Computed values

According to r²SCAN, V at the [12̄10](101̄2) STGB in hcp Ru (tilt axis [12̄10], boundary plane (101̄2)) (one solute atom per 0.69 nm²) (remark: this method missed its lab check) has a segregation energy at the most stable site, relative to a substitutional site in bulk Ru (negative = favorable segregation) of -0.42 eV.